Calculated properties

Compound & Symmetry & Case & Method & Remark & Highest Γ-point phonon frequency [1/cm] \\
\hline
Cs$_3$PS$_3$ & No. 160 & ε_[1$\bar{1}$00] = -1.5%, uniaxial & PBEsol & without LO-TO splitting & 441 \\
Hf$_2$Se$_6$Sn & No. 148 & - & r²SCAN+D3(BJ) & without LO-TO splitting & 231 \\
ScIrCo4 & F-43m & - & SevenNet-l3i5 (machine-learned potential) & without LO-TO splitting & 374 \\
AuCdNi$_2$ & No. 123 & - & PBEsol & without LO-TO splitting & 231 \\